First-principles data

We ran PBEsol on perovskite GdScO3 ((001) film at -2% biaxial strain, space group P21/m, pseudocubic axes a ≤ b) (remark: not checked against measurements) and found that its lattice constant a is 3.860 Å, its lattice constant b is 3.860 Å, its lattice constant c is 4.014 Å, its volume per formula unit is 59.74 Å³, its mean bond angle at the anions that join octahedra is 141.0 degrees and its largest deviation of a cell angle from 90° is 2.9 degrees. We ran RPBE on r²SCAN+rVV10 geometries on one magnesium atom on a free-standing, defect-free graphene sheet (remark: not checked against measurements) and found that its barrier to pass through the sheet from where it lands is 9.89 eV. We ran LAK + Landauer transport on the asymmetric 61.9° grain boundary (1 -5 5)/(-7 -1 1) (Σ17) in L12 Ni3Si (remark: the same calculation in r2SCAN missed its lab check on pure metals' clean boundaries; a form of nearly equal energy has another resistance) and found that its specific resistance is 10.2 fΩ m², its mean electron reflection probability (incident from the (1 -5 5) grain) is 78.3 %, its mean electron reflection probability (incident from the (-7 -1 1) grain) is 76.6 % and its Landauer conductance per area is 0.07585 ×10¹⁵ S/m². When the reaction Si-O + NH3 → Si-NH2 + H-O of one molecule with one Si-O bond in amorphous Si$_{40}$O$_{70}$ cell representing SiOₓ at x = 1.75 (at the bond with the lowest transition state found) is calculated with r²SCAN on r²SCAN+rVV10 geometries (remark: barely checked against measurements; the glass is a bond-switching model; probably about 0.2 eV too low, to judge by coupled cluster on molecules), the activation barrier (from the molecule's lowest state beside the bond) is 1.01 eV. We ran PBEsol on a Hf dopant on a Ga site (Hf$_{Ga}$) in gallium arsenide (charge +1) (remark: from a small supercell, whose images affect the defect strongly) and found that its on-site force constant of Hf (in any direction) is 13.4 eV/Å². When NO adsorbed on Al/Ni-terminated NiAl(110) is calculated with optB88-vdW//rev-vdW-DF2 (remark: the same calculation in rev-vdW-DF2 missed its lab check on binding energies), the harmonic free energy of adsorption at 10 Pa (200 °C) is -0.85 eV, the harmonic free energy of adsorption at 10 Pa (300 °C) is -0.59 eV and the harmonic free energy of adsorption at 10 Pa (400 °C) is -0.35 eV. We ran ωB97M-V/SMD//B3LYP-D4 on the intermediate in the aqueous cleavage of the Si-O bond of Si(OH)F2-OSiH3 (a cluster model of SiO2) by HCl (3 further explicit waters, etchant at 1 mol/L, its parts already together, associative path; at this point: adduct) and found that its Si-O Wiberg bond order (bond to the leaving group) is 0.72, its intrinsic atomic orbital charge on the central Si is 1.90 e, its intrinsic atomic orbital charge on the leaving O is -1.02 e and its Si-Cl Wiberg bond order (new bond) is 0.45. We ran BEEF-vdW on rev-vdW-DF2 geometries on an ordered monolayer of the carboxylic acid C9H18O2 (R-COOH → RCOO* + ½ H2, R = octyl) on clean Ta(110) single-crystal surface (remark: not checked against measurements; a small difference, which magnifies errors; at one density or more, a carboxylate has bent over, and binds through its carbon too) and found that its reaction energy per added molecule (on going from 3.72 to 4.35 per nm², negative if favourable) is -2.4 eV and its reaction energy per added molecule (on going from 4.35 to 5.21 per nm², negative if favourable) is 0.1 eV. We ran B2GP-PLYP-D3(BJ)//ωB97X-D3(BJ) on the gas-phase dissociative ionization e⁻ + GeH(OMe)2 → GeH(OMe)⁺ + OCH3 + 2 e⁻ (remark: not checked against measurements) and found that its thermochemical threshold energy at 0 K is 10.88 eV. When tricarbonyl(trimethylenemethane)ruthenium adsorbed on a full inhibitor layer of pentanenitrile (bound by BuCN → C5H8N* + ½ H2; 2.5 per nm²), less one molecule per cell, on clean (0001) facet of Ru (1.57 nm² cell) is calculated with optB88-vdW//r²SCAN+rVV10 (remark: not checked against measurements), the molecular adsorption energy (negative if bound) is -2.81 eV. We ran HSE06 ΔSCF on r²SCAN+rVV10 geometries on a Hf atom (in C4H13HfN2O; bonded to O and 2 N, and to 2 O of the surface) of the adsorbed product of the step O-Hf(NMe2)3* + H2O → O-Hf(NMe2)2(OH)* + HNMe2 (earlier: Hf(NMe2)4 binds at O-H and loses NMe2 as HNMe2) on hydroxyl-covered monoclinic HfO$_{2}$($\bar{1}$11) with OH densities of 2.3 nm⁻² (terminal) and 2.3 nm⁻² (bridging) (coverage 0.76 per nm²) (remark: its lab check passed, but had no case like this; its calibration, in a metal, may not carry over; the product may have lower forms; less sure for a transition metal in a compound) and found that its core-level Hf 4f7/2 binding energy (from the vacuum level of the adsorbate-free surface, calibrated to one measured line) is 20.92 eV. When a N dopant on an As site (N$_{As}$) in aluminum arsenide (neutral, 1e20 defects/cm³) is calculated with PBEsol (partly with r²SCAN force constants) + T-matrix and Boltzmann transport (remark: the same calculation in r2SCAN missed its lab check), the lattice thermal conductivity at 300 K (free paths limited by boundaries to 20 nm) is 5.87 W/(m K), the lattice thermal conductivity at 300 K (free paths limited by boundaries to 100 nm) is 12.2 W/(m K) and the lattice thermal conductivity at 300 K (free paths limited by boundaries to 1000 nm) is 24.7 W/(m K). We ran r²SCAN+rVV10 on HfO$_{2}$:Te (12.5 cat%) in the monoclinic P21/c phase (stress-free, one quasi-random Hf28Te4O64 cell) (remark: not checked against measurements) and found that its Hill bulk modulus is 206 GPa and its Hill shear modulus is 92 GPa. We ran r²SCAN+rVV10 on an inhibitor layer of butanoic acid (bound by nPrCOOH → C4H7O* + O* + ½ H2) on clean (110) facet of W (1.48 nm² cell) (remark: this method missed its lab check on layers' densities and losses; the first product reacted further) and found that its saturation coverage (until sites run out or further molecules gain over 1.9 eV less than the first) is 4.0 molecules per nm². We ran DD-r²SCAN + one-dimensional multiphonon theory with HSE06 coupling on Tc replacing Ga in β-gallium oxide in C2/m (Ga site in a shell of 6 O, mean radius 2.00 Å, charge states +1 and 0 with net moments of 3 μB and 2 μB respectively) (remark: other routes probably dominate; such values missed their lab check badly, and real capture can be far faster) and found that its direct multiphonon capture cross-section at 300 K (electron capture at charge +1) is 7.6e-16 cm². We ran r2SCAN on an ordered substitutional alloy with Si occupying 1/8 of the N sites in gallium nitride in P6$_{3}$mc, #186 (wurtzite structure, neutral Ga8N7Si cell of symmetry P3m1, in tension along [0001], other stresses relaxed) and found that its true tensile stress (at 1% tensile strain) is 2.95 GPa, its true tensile stress (at 2.5% tensile strain) is 7.30 GPa, its true tensile stress (at 5% tensile strain) is 14.0 GPa, its true tensile stress (at 7.5% tensile strain) is 19.4 GPa, its true tensile stress (at 8.8% tensile strain) is 21.0 GPa and its true tensile stress (at 9.6% tensile strain) is 21.7 GPa. We ran optB88-vdW//rev-vdW-DF2 on the surface reaction CH$_{2}$CHCHCH$_{2}$O(ads) + O(ads) → CH$_{2}$CHCHCHO(ads) + OH(ads) on Rh(111) (remark: not checked against measurements) and found that its reaction energy (each species adsorbed separately) is -0.23 eV. We ran r²SCAN+rVV10 on the 4-cation-layer unsupported (101) slab of anatase TiO$_{2}$ (space group I41/amd) (2×1 cell, with 2 NH3 taken up on each face per 39 Å² cell) (remark: not checked against measurements) and found that its effective coordination number in cation layer 1 (counted from the surface, mean of both faces) is 5.5 and its effective coordination number in cation layer 2 (counted from the surface, mean of both faces) is 5.9. When a single Mo adatom at an Mg-substituted close-packed step of Mo(110), with every second edge atom replaced by Mg is calculated with transition-state theory on RPBE with r²SCAN+rVV10's prefactor (remark: the same calculation in r2SCAN+rVV10 missed its lab check on barriers; the adatom is metastable, as it's lower once it enters or rearranges the surface; the added element's arrangement is assumed), the rate per path of hopping on the terrace (25 °C) is 210 s⁻¹, the rate per path of hopping on the terrace (100 °C) is 21000 s⁻¹, the rate per path of hopping on the terrace (250 °C) is 4e+06 s⁻¹ and the rate per path of hopping on the terrace (400 °C) is 7.3e+07 s⁻¹. When defective monoclinic Hf$_{0.75}$Zr$_{0.25}$O$_{2}$ (P21/c) containing non-charge-compensated O vacancies, 4.69% of O sites (stress-free, one quasi-random Hf24Zr8O61 cell) is calculated with LDA (remark: not checked against measurements), the mean static permittivity (at fixed strain) is 18.6, the mean optical permittivity is 5.91, the lowest principal static permittivity (at fixed strain) is 15.0, the middle principal static permittivity (at fixed strain) is 19.3 and the highest principal static permittivity (at fixed strain) is 21.3. When SrHfO$_{3}$ perovskite (1 Hf_Sr + 1 Sr vacancy per 8 f.u.) (lowest arrangement found, stress-free, space group Pmm2, pseudocubic axes a ≤ b ≤ c) is calculated with LDA (remark: not checked against measurements), the lattice constant a is 3.975 Å, the lattice constant b is 4.013 Å, the lattice constant c is 4.035 Å, the volume per formula unit is 64.37 Å³ and the mean bond angle at the anions that join octahedra is 152.5 degrees. When the recoil ejection of Br from the surface of Br-modified (100) Si (2×1 reconstruction, starting termination of one H per dimer atom, 5.1 Br-for-H substitutions per nm²) (kick along the outward normal to the Br atom, which has 1 Br-Si bond to the surface and is outermost, 1.18 nm² cell at 0 K) is calculated with r²SCAN molecular dynamics (remark: not checked against measurements), the outward kinetic energy left to the Br once it has escaped (estimated after a recoil of 4.909 eV) is 0.15 eV and the outward kinetic energy left to the Br once it has escaped (estimated after a recoil of 5.32 eV) is 0.72 eV. When the gas-phase dissociative ionization e⁻ + InMe(NiPr2) → InMe + NiPr2⁺ (rearranged) + 2 e⁻ is calculated with r²SCAN-D4//ωB97X-D3(BJ) (remark: not checked against measurements), the thermochemical threshold energy at 0 K is 6.29 eV. When the reaction Ru(EtCp)2 → C14H17Ru* + H* (by C-H scission; Ru(EtCp)2 = bis(ethylcyclopentadienyl)ruthenium) at a full inhibitor layer of ethanol (bound by EtOH → C2H5O* + ½ H2; 5.4 per nm²) on clean (0001) facet of Co (1.47 nm² cell, gas at 10 Pa) is calculated with transition-state theory on optB88-vdW//r²SCAN+rVV10 (remark: not checked against measurements; an unconfirmed saddle; the inhibitors move aside, over an unknown barrier; with estimated vibrations), the Arrhenius activation energy of the reaction from the adsorbed state (250 °C) is 2.60 eV, the log10 of the rate constant of the reaction from the adsorbed state in s⁻¹ (250 °C) is -11.9 and the log10 of the reaction probability per collision (250 °C) is -23.6.